3C-CSi, boron substituting for carbon (B_C), 3C polytype, charge 0, spin 1/2, about C1 symmetry, nucleus: C with 4 Si at 1.88 to 1.91 Å, 3.04 Å from the atom with the most spin
functional: DD-PBE0 on HSE06 geometries
¹³C isotropic hyperfine parameter a_iso: 9.80 MHz
b(¹³C) (where A∥ = a + 2b): 5.90 MHz
Voronoi spin population of the atom: 0.054 electrons

C (Fd-3m), interstitial C next to interstitial H, charge 0, spin 1/2, about Cs symmetry, nucleus: C with 4 C at 1.44 to 1.58 Å, 2.23 Å from the atom with the most spin, mean of 2 alike
functional: hybrid DFT (HSE06)
¹³C isotropic hyperfine parameter a_iso: 62.4 MHz
b(¹³C) (where A∥ = a + 2b): 5.92 MHz
Voronoi spin population of the atom: 0.043 electrons
local s-channel spin population (PAW-sphere projection): 0.009 electrons
l = 1 component of the spin population in the atom's PAW sphere: 0.027 electrons